Computed values

formula	space group	theory	average volume per atom [Å3/atom]
MoSn2	P6422	GGA-PBE	19.9